Simulation summary

am-Al2O3 with a surface F concentration of 7.2 at./nm², surface Al atom (bonded to F and 4 O, and to N of the adsorbate; 1.7 Å below the adsorbate-free surface's top heavy atom) beside intact adsorbed NH3, surface coverage 0.90 nm⁻²; PBEsol ΔSCF on r2SCAN+rVV10 geometries (remark: its lab check passed, but had no case like this; one small patch, and a learned potential made the glass; the surface is metastable, as it has a lower form; its calibration, in a metal, may not carry over; a bond of the surface opens); core-level Al 2p3/2 binding energy (from the vacuum level of the adsorbate-free surface, calibrated to one measured line) 81.41 eV
bare NiAl(110), surface Al atom (bonded to 8 Ni and 5 Al, and to C of the adsorbate; 2.0 Å below the adsorbate-free surface's top heavy atom) beside reacted CF (split into C (on Al and Ni) and F (on Al)), coverage 1.08 per nm²; PBEsol ΔSCF on r2SCAN+rVV10 geometries (remark: its lab check passed, but had no case like this; its calibration, in a metal, may not carry over; other products may be lower); core-level Al 2p3/2 binding energy (from the Fermi level, calibrated to one measured line) 72.65 eV
pristine AlN (10-10) facet, surface Al atom (bonded to 3 N, and to C of the adsorbate; 0.1 Å above the adsorbate-free surface's top heavy atom; one of 2 alike) beside reacted InMe3 (split into CH3In (on N) and 2 × CH3 (on Al)), surface coverage 1.08 nm⁻²; HSE06 ΔSCF on r2SCAN+rVV10 geometries (remark: its lab check passed, but had no case like this; its calibration, in a metal, may not carry over; other products may be lower); core-level Al 2p3/2 binding energy (from the vacuum level of the adsorbate-free surface, calibrated to one measured line) 77.44 eV
uncovered (111) face of aluminum, surface Al atom (bonded to 9 Al, and to C of the adsorbate; 0.1 Å above the adsorbate-free surface's top heavy atom) beside the adsorbed product of the step Mo(CO)6 → Mo(CO)5* + CO*, surface coverage 0.91 nm⁻²; RPBE ΔSCF on r2SCAN+rVV10 geometries (remark: its lab check passed, but had no case like this; the product may have lower forms); core-level Al 2p3/2 binding energy (from the Fermi level, calibrated to one measured line) 72.93 eV; core-level Al 2p3/2 binding-energy shift (relative to the substrate's own line) 0.29 eV
(101) face of alpha-cristobalite SiO2 with 2.4 O-bound trimethylsilyl groups and 2.4 OH groups per square nanometre, Al atom (bonded to O and 2 C, and to O of the surface) of intact adsorbed AlMe2(OiPr), surface coverage 0.61 nm⁻²; r2SCAN ΔSCF on r2SCAN+rVV10 geometries (remark: its lab check passed, but had no case like this; one of several forms of this termination; its calibration, in a metal, may not carry over); core-level Al 2p3/2 binding energy (from the vacuum level of the adsorbate-free surface, calibrated to one measured line) 77.56 eV